DFT results

crystal, symmetry, theory, formation enthalpy [eV atom⁻¹], observed
VCeO4, "I41/amd, #141", revTPSS, -2.93, -
monoclinic GaTe, "C2/m, #12", vdW-DF3-opt2, -0.32, "formation enthalpy -78 kJ/mol (298 K, calorimetry)"
α-CaH2, -, "MACE-MPA-0 (a learned potential that was trained on PBE), at its own relaxed structure and not DFT's", -0.56, "formation enthalpy -45.1 kcal/mol (orthorhombic, C29 type)"
cubic CsSnCl3, Pm-3m, optB86b-vdW, -1.65, -
YNi2B2C, I4/mmm, r2SCAN+D4, -0.58, -
BiBa6B3S12, "P21/c, #14", r²SCAN, -1.65, -
rhombohedral FeBiO3, "R3c, #161", BLYP, -1.26, -
Ni2B, "I4/mcm, #140", HSE, -0.21, "formation enthalpy -63.8 kJ/mol (tetragonal, 298 K)"